| Compound | Space group | Case | Method | Maximum local spin moment [Bohr magnetons] |
|---|---|---|---|---|
| NiFeS2 | P-4m2 | - | HISS | 3.594 |
| SrGdO4 | Cm | on the lattice of SrLaO4 | HSE | 6.900 |
| orthorhombic SnMn2S4 | Cmmm, No. 65 | +0.75% shear deformation between [010] and [100] | OFR2 | 4.287 |
| Fr2MnI5Cl | I4mm | - | LAK | 3.649 |